Computed values

With PBEsol, we obtain for tetragonal Ta2Pt2AlIn intermetallic (space group P-4m2) a lowest zone-center optical phonon frequency (negative if imaginary) of 109.2 cm^-1.
Calculations on tetragonal AgCrRh2 intermetallic (space group P4/mmm) with PBEsol yield a lowest zone-center optical phonon frequency (negative if imaginary) of 102.0 cm^-1.
Calculations on rhombohedral strontium aluminum lead oxide (SrAl2PbO6) (space group R32) with SevenNet-l3i5 (machine-learned potential) yield a lowest zone-center optical phonon frequency (negative if imaginary) of -139.6 cm^-1.
With r²SCAN, we obtain for monoclinic cesium uranyl tetrachloride (space group C2/m) a lowest zone-center optical phonon frequency (negative if imaginary) of 35.86 cm^-1, an average high-frequency dielectric constant of 2.763 and an orientationally averaged refractive index in the long-wavelength limit of 1.662. When it is measured, the refractive index is 1.608 (at 589 nm, least principal value).